Computed values

Within r2SCAN, the (100) surface of yttrium copper selenide Y2CuSe [Cmcm, #63] (3.9 Å slab) is found to have an average nearest-neighbor distance of 2.752 Å, a film thickness measured between the outermost atomic centers of 2.761 Å and a smallest interatomic separation of 2.679 Å.
Within HSE06, Zr substituting for La in Ba3Mg4La [P4/mmm] (1 in 4) is found to have an electronic density of states near the Fermi level (within about 0.4 eV) of 0.795 states/eV per atom.
A (100) film of ZrPd2Al5 (about 10 Å thick (on the ordered crystal's own axes)) was studied in HSE06, where its electronic density of states near the Fermi level (within about 0.2 eV) equals 0.271 states/eV per atom.
Within r2SCAN, the Va_Mn^× defect in manganese cobalt boride MnCoB2 [Pmc2_1, #26] (32-atom host supercell) is found to have an avg. 1NN radial relaxation around the defect (+ outward, − inward) of -0.046 Å and a max. displacement of host atoms of 0.099 Å.
The (001) surface of Nb2B3 [Cmcm] (6.2 Å film) was studied in PBEsol, where its vacuum work function equals 4.37 eV.
Ru3Ir [Imm2] was studied in PET-OMAD-S (machine-learned potential), where its formation enthalpy equals -0.03 eV atom⁻¹.
Within HSE06, the (010) surface of strontium copper germanide Sr3Cu2Ge3 [Cmcm, #63] (11.4 Å slab) is found to have a vacuum work function of 3.10 eV.
Within PBEsol, cobalt tellurite (CoTeO3) [Pnma, #62] (remark: not the ground state) is found to have an average volume per atom of 11.5 A^3/atom.
The Al_i^× defect in ordered In0.25Al0.75N [Amm2, #38] (32-atom supercell, referenced to the pure elements) was studied in HSE06 (remark: doubtful: it includes the strain energy of another functional's geometry), where its defect formation energy equals 6.28 eV.
Within HSE06+D3, the Hf_Sn defect in 1T-tin diselenide [P-3m1, #164] (Hf doping level: 16.7%) is found to have a lattice parameter a of 3.807 Å, a lattice constant c of 6.383 Å, an average of the 6 shortest interatomic distances from the doping site of 2.691 Å and an atomic volume change ΔΩ/Ω0 of 0.331 %.
The Ti_In^× defect in intermetallic TiCu9In2 [C2/m, #12] (36-atom supercell, referenced to the pure elements) was studied in r²SCAN+rVV10, where its defect formation energy equals -0.36 eV.
Within r²SCAN+rVV10, the (100) surface of ZrPd2Cu [I4/mmm] (3.9 Å film) is found to have a vacuum work function of 4.25 eV.
Within PET-OMAD-S (machine-learned potential), the titanium vanadium tungsten silicide TiV2WSi2 [Pm, #6] is found to have a Hill shear modulus of 52.87 GPa, a modulus of elasticity (Hill average) of 144.2 GPa, a Poisson's ratio νH in the Hill approximation of 0.364, a longitudinal sound velocity vl (polycrystalline) of 5.615 km/s, a transverse sound velocity vt of the polycrystalline aggregate of 2.598 km/s and a Debye temperature from elastic wave velocities of 363.5 K.
The Cd_Zn defect (next to 4 Se) in Hg4Zn2Se3Te3 [P3m1, #156] (1 in every 6 substituted) was studied in r2SCAN, where its ΔE_sub equals -0.21 eV.
Within PBEsol, Al substituting for Cr in rock-salt CrN [Fm-3m] (6.25% Al) (remark: not the ground state) is found to have an electronic density of states near the Fermi level (within about 0.4 eV) of 0.929 states/eV per atom, a spin polarisation near the Fermi level of 49.99 %, a net μ_spin per cell of 28.6 Bohr magnetons and a maximum local spin moment of 1.783 Bohr magnetons.
Ir substituting for Rh in RuRhAl2 [Fm-3m] (1 in 8) was studied in LDA (remark: doubtful), where its electronic density of states near the Fermi level (within about 0.4 eV) equals 0.424 states/eV per atom.
Within LDA, the Ti_V defect in magnesium vanadium oxide MgVO3 [Cmcm, #63] (1 in every 6 substituted) (remark: doubtful: it includes the strain energy of another functional's geometry) is found to have a ΔE_sub of -2.11 eV.
the lanthanum bismuth indium oxide La3BiIn4O12 [Pm, #6] was studied in MACE-MPA-0 (machine-learned potential), where its compression modulus equals 136 GPa.
Within HSE06+D3(BJ), ordered Hf0.5Zr0.25Ti0.25Se2 [P1, #1] is found to have a computed largest Eg near the Fermi energy of 0.735 eV and a computed HOMO-LUMO energy gap ΔEHL of 0.735 eV.
A sheet of SnGeSe4 [C2/c] (2 layers) was studied in HSE12, where its computed lowest direct band-gap energy E_dir equals 1.325 eV.
The (311) surface of silver (Ag) (8.6 Å slab) was studied in PBEsol, where its vacuum work function equals 4.34 eV. In the lab, Ag (Fm-3m) shows a work function of 4.3 eV (approximate).
Within HISS, the intermetallic Y2Co2Zn(100) surface [Immm, #71] (6.1 Å slab) (remark: doubtful: it includes the strain energy of another functional's geometry) is found to have a γ_surf of 1.54 J m-2.
The Bi_i^× defect in palladium bismuth sulfide Pd3Bi2S2 [I2_13, #199] (28-atom supercell, referenced to the pure elements) was studied in LDA (remark: doubtful: it includes the strain energy of another functional's geometry), where its defect formation energy equals 2.01 eV.
Within MACE-MPA-0 (machine-learned potential), the Sn_Al defect in intermetallic VNi2Al [Fm-3m, #225] (1 in every 8 substituted) is found to have a ΔE_sub of 1.06 eV.